Computed values

With DFT (PBEsol), we obtain for HgPb₂SnTe₄ [R3m, rhombohedral] a density of 8.292 g/cm³, a mean distance to the nearest neighbour of 3.124 Å, a lattice constant a of 4.464 Å, a lattice constant c of 43.31 Å and a mean distance from the Hg site to its 6 nearest neighbours of 3.059 Å.
With r2SCAN meta-GGA, we obtain for CaZn2GaSi [I4mm] a lowest optical phonon at the zone centre (negative if imaginary) of 86.14 cm⁻¹.
With DFT (PBEsol), we obtain for As₂HfPdSr [I-4m2, tetragonal] a bulk modulus of 68 GPa.
With MACE-MPA-0 (machine-learned potential), we obtain for BaSe₄SrTi [P2₁/m, monoclinic] a formation energy of -1.66 eV per atom.
Calculations on RbBaSbCl6 [P312] with MS-B86bl yield a volume of 41.7 Å³ per atom.
Calculations on SnO2 [Pbca] (+0.5% biaxial strain in the (001) plane) with optPBE-vdW yield an energy relative to the unstrained cell of 0.446 meV/atom and a mean in-plane stress, positive in tension of 1.472 GPa.
With PBEsol+DMFT, we obtain for Al₂RhS₆Sc [R-3, rhombohedral] a largest lasting moment of a d shell in the paramagnet of 0.036 μB and a largest instantaneous moment of a d shell of 1.150 μB.
Calculations on BF₅Na₂ [I4₁/amd, tetragonal] with PET-MAD-S 1.6 (machine-learned potential) yield a volume of 13.2 Å³ per atom.
With DFT (PBEsol), we obtain for Ge₅N₈Si [F-43m, cubic] a calculated smallest direct gap of 1.916 eV.
With PET-MAD-S 1.6 (machine-learned potential), we obtain for C₃Ti₄ [Cmmm, orthorhombic] a formation energy of -0.98 eV per atom.
Calculations on SnNb2O6 [C2/c] (-1.5% biaxial strain in the (001) plane) with r2SCAN meta-GGA yield an energy relative to the unstrained cell of 4.289 meV/atom and a mean in-plane stress, positive in tension of -3.564 GPa.
With DFT (PBEsol), we obtain for Ge₃Y [Cmcm, orthorhombic] (+2% uniaxial strain along [010], other dimensions held) a density of states within about 0.2 eV of the Fermi level of 0.305 states/eV per atom, an energy relative to the unstrained cell of 3.541 meV/atom and a uniaxial stress, positive in tension of 2.778 GPa.